formula, space group, method, result
LiCuO, I4/mmm, r2SCAN+U, G 34 GPa; tensile modulus 90 GPa
MgCd2ZnTe4, "I-4, tetragonal", HSE06 with spin-orbit coupling, "Eg,dir − Eg (HSE06+SOC) 0.00 eV; SOC-induced band gap narrowing (HSE06) 0.30 eV"
Ca2Zn3SeS4, "I-4m2, tetragonal", HSE06, theoretical lowest direct bandgap 3.14 eV; density 3.28 g cm⁻³; signed distance to the hull of all other phases (positive above) 186 meV/atom
Zr2ZnAl3, P63/mmc, r2SCAN+rVV10, formation energy from the elements -0.57 eV/atom
MoRu2, "C2/m, monoclinic", "r2SCAN, with independent particles", "optical constant k of the film at 193 nm 2.89; n (film, λ = 193 nm) 0.85; thickness for OD 3 at 193 nm 39 nm"
Ba4P2O, "Cmce, orthorhombic", BSE on r2SCAN, linear dichroism in P K-edge XAS 0.16 Mb; BSE core-exciton binding energy of the first P K-edge peak -4.2 eV
CoRuSe4, "P2_1/c, monoclinic", r²SCAN, density 7.54 g cm⁻³; signed distance to the hull of all other phases (positive above) 22 meV/atom; E_coh 3.93 eV/atom; N(EF) 0.25 per eV per atom
MgZn2S3, "Cmc2_1, orthorhombic", r²SCAN, ion-clamped dielectric constant (r²SCAN) 4.77